CH3OH* → CH3* + OH* over Ru(10-15) precovered with 4-isopropyltoluene at 0.6 nm⁻², 1.69 nm² cell, cymene: p-cymene
functional: r²SCAN+rVV10//rev-vdW-DF2
remark: the same calculation in rev-vdW-DF2 missed its lab check on clean surfaces' barriers; the search may have missed a lower arrangement of the layer
activation barrier from the adsorbed reactant: 1.65 eV
reverse activation barrier from the separately adsorbed products: 3.18 eV
energy of the transition state relative to the gas-phase reactant: 0.58 eV